Computed values

Formula; Space group; Case; Method; Remark; Result
MnPd4Pt; C2/m; -; HSE06; not the ground state; theoretical bandgap 0.00 eV
SrPtIn (001); P213; film thickness 7.0 Å; LDA; doubtful; vacuum work function 4.02 eV
La2Rh2Zn (001); C2/c; film thickness 7.7 Å; r²SCAN; -; vacuum work function 3.43 eV
Y2ScAlO6 (010); P21/c; film thickness 11.1 Å; HSE06; -; theoretical minimum direct band gap 4.981 eV